{"compound": "gaseous AlF3(py)", "system": "name: trifluoro(pyridine)aluminium", "method": "ωB97M-V//ωB97X-D3(BJ)", "C-centred 2p character of the orbital holding the additional electron in the structurally relaxed anion [%]": 74, "N-centred 2p character of the orbital holding the additional electron in the structurally relaxed anion [%]": 23, "RMS radius of the excess-electron orbital in the relaxed anion [Å]": 2.0}
{"compound": "gaseous IrH(CO)4", "system": "name: tetracarbonylhydridoiridium", "method": "ωB97M-V//ωB97X-D3(BJ)", "C-centred 2p character of the orbital holding the additional electron in the structurally relaxed anion [%]": 46, "O-centred 2p character of the orbital holding the additional electron in the structurally relaxed anion [%]": 24, "Ir-centred 5d character of the orbital holding the additional electron in the structurally relaxed anion [%]": 10, "H-centred 1s character of the orbital holding the additional electron in the structurally relaxed anion [%]": 9, "C-centred 2s character of the orbital holding the additional electron in the structurally relaxed anion [%]": 5, "proportion of the additional electron's orbital in the relaxed negative ion not described by the free atoms' occupied shells [%]": 5}
{"compound": "gaseous W(CO)4(PF3)", "system": "name: tetracarbonyl(trifluorophosphine)tungsten", "method": "ωB97M-V//ωB97X-D3(BJ)", "C-centred 2p character of the orbital holding the additional electron in the structurally relaxed anion [%]": 41, "W-centred 5d character of the orbital holding the additional electron in the structurally relaxed anion [%]": 24, "O-centred 2p character of the orbital holding the additional electron in the structurally relaxed anion [%]": 18, "W-centred 6s character of the orbital holding the additional electron in the structurally relaxed anion [%]": 6, "proportion of the additional electron's orbital in the relaxed negative ion not described by the free atoms' occupied shells [%]": 6, "RMS radius of the excess-electron orbital in the relaxed anion [Å]": 2.2}
{"compound": "gaseous SiH3(Me-amd)", "system": "name: (N,N'-dimethylacetamidinato)silane", "method": "ωB97M-V//ωB97X-D3(BJ)", "remark": "the ion is at best metastable", "C-centred 2p character of the orbital holding the additional electron in the structurally relaxed anion [%]": 42, "N-centred 2p character of the orbital holding the additional electron in the structurally relaxed anion [%]": 26, "H-centred 1s character of the orbital holding the additional electron in the structurally relaxed anion [%]": 14, "C-centred 2s character of the orbital holding the additional electron in the structurally relaxed anion [%]": 6, "proportion of the additional electron's orbital in the relaxed negative ion not described by the free atoms' occupied shells [%]": 11, "RMS radius of the excess-electron orbital in the relaxed anion [Å]": 2.1}
{"compound": "gaseous Mo(C2H4)(CO)4", "system": "name: tetracarbonyl(ethylene)molybdenum", "method": "ωB97M-V//ωB97X-D3(BJ)", "C-centred 2p character of the orbital holding the additional electron in the structurally relaxed anion [%]": 51, "Mo-centred 4d character of the orbital holding the additional electron in the structurally relaxed anion [%]": 23, "O-centred 2p character of the orbital holding the additional electron in the structurally relaxed anion [%]": 14, "proportion of the additional electron's orbital in the relaxed negative ion not described by the free atoms' occupied shells [%]": 5, "RMS radius of the excess-electron orbital in the relaxed anion [Å]": 2.2}
{"compound": "gaseous SiCl2(py)", "system": "name: dichloro(pyridine)silicon", "method": "ωB97M-V//ωB97X-D3(BJ)", "C-centred 2p character of the orbital holding the additional electron in the structurally relaxed anion [%]": 74, "N-centred 2p character of the orbital holding the additional electron in the structurally relaxed anion [%]": 21, "RMS radius of the excess-electron orbital in the relaxed anion [Å]": 2.0}
{"compound": "gaseous 2-C4F6", "system": "name: hexafluoro-2-butyne", "method": "ωB97M-V//ωB97X-D3(BJ)", "C-centred 2p character of the orbital holding the additional electron in the structurally relaxed anion [%]": 70, "C-centred 2s character of the orbital holding the additional electron in the structurally relaxed anion [%]": 14, "F-centred 2p character of the orbital holding the additional electron in the structurally relaxed anion [%]": 5, "proportion of the additional electron's orbital in the relaxed negative ion not described by the free atoms' occupied shells [%]": 10, "RMS radius of the excess-electron orbital in the relaxed anion [Å]": 1.7}
{"compound": "gaseous IrF(CO)3", "system": "name: tricarbonylfluoroiridium", "method": "ωB97M-V//ωB97X-D3(BJ)", "C-centred 2p character of the orbital holding the additional electron in the structurally relaxed anion [%]": 62, "O-centred 2p character of the orbital holding the additional electron in the structurally relaxed anion [%]": 23, "Ir-centred 5d character of the orbital holding the additional electron in the structurally relaxed anion [%]": 4, "proportion of the additional electron's orbital in the relaxed negative ion not described by the free atoms' occupied shells [%]": 8, "RMS radius of the excess-electron orbital in the relaxed anion [Å]": 2.4}
{"compound": "gaseous BCl2(Me-amd)", "system": "name: dichloro(N,N'-dimethylacetamidinato)borane", "method": "ωB97M-V//ωB97X-D3(BJ)", "C-centred 2p character of the orbital holding the additional electron in the structurally relaxed anion [%]": 47, "N-centred 2p character of the orbital holding the additional electron in the structurally relaxed anion [%]": 25, "H-centred 1s character of the orbital holding the additional electron in the structurally relaxed anion [%]": 9, "C-centred 2s character of the orbital holding the additional electron in the structurally relaxed anion [%]": 6, "proportion of the additional electron's orbital in the relaxed negative ion not described by the free atoms' occupied shells [%]": 7, "RMS radius of the excess-electron orbital in the relaxed anion [Å]": 1.9}
{"compound": "gaseous CH3", "system": "name: methyl radical", "method": "ωB97M-V//ωB97X-D3(BJ)", "C-centred 2p character of the orbital holding the additional electron in the structurally relaxed anion [%]": 89, "C-centred 2s character of the orbital holding the additional electron in the structurally relaxed anion [%]": 7, "RMS radius of the excess-electron orbital in the relaxed anion [Å]": 1.6}
{"compound": "gaseous BCl3(py)", "system": "name: trichloro(pyridine)boron", "method": "ωB97M-V//ωB97X-D3(BJ)", "C-centred 2p character of the orbital holding the additional electron in the structurally relaxed anion [%]": 74, "N-centred 2p character of the orbital holding the additional electron in the structurally relaxed anion [%]": 21, "RMS radius of the excess-electron orbital in the relaxed anion [Å]": 2.0}
{"compound": "gaseous W(CO)4(SMe2)", "system": "name: tetracarbonyl(dimethyl sulfide)tungsten", "method": "ωB97M-V//ωB97X-D3(BJ)", "C-centred 2p character of the orbital holding the additional electron in the structurally relaxed anion [%]": 41, "W-centred 5d character of the orbital holding the additional electron in the structurally relaxed anion [%]": 24, "O-centred 2p character of the orbital holding the additional electron in the structurally relaxed anion [%]": 16, "C-centred 2s character of the orbital holding the additional electron in the structurally relaxed anion [%]": 4, "proportion of the additional electron's orbital in the relaxed negative ion not described by the free atoms' occupied shells [%]": 10, "RMS radius of the excess-electron orbital in the relaxed anion [Å]": 2.2}
{"compound": "gaseous AlCl2(Me-amd)", "system": "name: dichloro(N,N'-dimethylacetamidinato)aluminium", "method": "ωB97M-V//ωB97X-D3(BJ)", "remark": "the ion is at best metastable", "C-centred 2p character of the orbital holding the additional electron in the structurally relaxed anion [%]": 44, "N-centred 2p character of the orbital holding the additional electron in the structurally relaxed anion [%]": 26, "H-centred 1s character of the orbital holding the additional electron in the structurally relaxed anion [%]": 10, "C-centred 2s character of the orbital holding the additional electron in the structurally relaxed anion [%]": 5, "Al-centred 3p character of the orbital holding the additional electron in the structurally relaxed anion [%]": 5, "proportion of the additional electron's orbital in the relaxed negative ion not described by the free atoms' occupied shells [%]": 7}
{"compound": "gaseous Ru(C2H4)(CO)2", "system": "name: dicarbonyl(ethylene)ruthenium", "method": "ωB97M-V//ωB97X-D3(BJ)", "C-centred 2p character of the orbital holding the additional electron in the structurally relaxed anion [%]": 51, "Ru-centred 4d character of the orbital holding the additional electron in the structurally relaxed anion [%]": 28, "C-centred 2s character of the orbital holding the additional electron in the structurally relaxed anion [%]": 10, "RMS radius of the excess-electron orbital in the relaxed anion [Å]": 1.8}
{"compound": "gaseous CH3CO", "system": "name: acetyl radical", "method": "ωB97M-V//ωB97X-D3(BJ)", "C-centred 2p character of the orbital holding the additional electron in the structurally relaxed anion [%]": 37, "O-centred 2p character of the orbital holding the additional electron in the structurally relaxed anion [%]": 29, "C-centred 2s character of the orbital holding the additional electron in the structurally relaxed anion [%]": 17, "H-centred 1s character of the orbital holding the additional electron in the structurally relaxed anion [%]": 6, "proportion of the additional electron's orbital in the relaxed negative ion not described by the free atoms' occupied shells [%]": 12, "RMS radius of the excess-electron orbital in the relaxed anion [Å]": 1.8}